Within revPBE+D3, a (11-20)-oriented surface of MgZnSe2 (space group P3m1, #156) (10.4 Å film) (remark: doubtful: it includes the strain energy of another functional's geometry) is found to have a surface energy of 0.6 J/m².
TiMoTe4 (space group Pmn21, #31) was studied in r²SCAN+D3(BJ), where its volume equals 26 Å³ per atom.
Within LDA, the (11-20) surface of GaBAs2 (space group R3m) (3.7 Å film) is found to have an electron affinity of 4.1 eV.
A (111)-oriented surface of niobium metal (Nb) (4.8 Å film) was studied in PBEsol, where its density of states within about 0.2 eV of the Fermi level equals 0.911 states/eV per atom.
α-tantalum metal was studied in LDA, where its density of states within about 0.2 eV of the Fermi level equals 1.284 states/eV per atom and its mean Fermi velocity equals 6.307 10⁵ m/s.
A 2D slab of nickel thiophosphate (NiPS3) (space group C2/m, #12) (1 layer) was studied in r²SCAN+rVV10 (remark: not the ground state; doubtful: it includes the strain energy of another functional's geometry), where its formation energy equals -0.4 eV per atom.
Al12P9Sb2As (space group Cm, #8) was studied in GFN1-xTB (tight binding), where its volume equals 22 Å³ per atom.
Neutral Cu in an interstitial position in silicon dioxide (SiO2) (space group P6322, #182) (36-atom cell) was studied in r2SCAN, where its theoretical widest gap near the Fermi level equals 1.599 eV and its theoretical gap between filled and empty levels equals 0.847 eV. In the lab, undoped SiO2 (phase not stated) shows a band gap of 9.0 eV (300 K).